Simulation summary

r2SCAN+rVV10 run on amorphous HfO2 with 6.7 OH/nm², reaction HfCl4 → HfCl3* + Cl* at a full inhibitor layer of butyltrihydroxysilane (bound by Si(nBu)(OH)3 + OH* → SiC4H11O3* + H2O; 4.2 per nm²), A = 1.19 nm² per cell (remark: not checked against measurements; one patch of a glass that a learned potential made; the reference layer relaxed to a lower form) finished: reaction energy (from the separated reactants to the adsorbed products) = -0.18 eV